DFT results

Within ωB97M-V/SMD//B3LYP-D4 with no outer waters, the aqueous species Cd(C₁₀H₁₂N₂O₈)(H₂O)²⁻ (distorted pentagonal bipyramidal, singlet, ligand bound by 2 amine N and 4 carboxyl O; ligand, in any protonation state: ethylenediaminetetraacetate) is found to have a lowest Wiberg bond order from Cd to the ligand's carboxyl O of 0.09, a highest Wiberg bond order from Cd to the ligand's carboxyl O of 0.11, a Wiberg bond order from Cd to the ligand's amine N of 0.09 and a Wiberg bond order from Cd to water of 0.08.